Computed values

[DD-PBE0] interstitial O in amorphous In-Ga-Zn oxide (In:Ga:Zn = 10:1:1), at a site where it rests at charge 0 as a peroxide ion, with O bonded to Ga at 1.87 Å, In at 2.24 Å, and O bonded to In at 2.21 Å, In at 2.30 Å (remark: a learned potential made the glass; not checked against measurements, and a related check on crystals missed; one site in one model): transition level below conduction band (0/-2) = 0.60 eV, transition level above valence band (0/-2) = 2.16 eV
[r2SCAN with semicore states] low-density amorphous structure of InGaZnO4 at 5.24 grams per cubic centimetre, Zn atom (bonded to 4 O at 1.93 to 2.01 Å), melt-quench model no. 8, without defects (remark: such values missed their lab check; a learned potential made the glass): quadrupole coupling C_Q of ⁶⁷Zn = -20.6 MHz